First-principles data

[DD-RSH-CAM] orthorhombic HgBeS₂ (space group Pna2₁, No. 33), Be self-interstitial (remark: further charges may be stable): ε(+2/+1) − E_v = 2.25 eV, E_c − ε(+2/+1) = 0.70 eV, ε(+1/0) − E_v = 2.25 eV, E_c − ε(+1/0) = 0.69 eV
[r2SCAN with HSE06 band edges] tetragonal potassium borohydride (space group P4₂/nmc, No. 137), Ge replacing B: ε(+1/0) − E_v = 5.12 eV, E_c − ε(+1/0) = 2.28 eV, ε(0/-1) − E_v = 5.17 eV, E_c − ε(0/-1) = 2.23 eV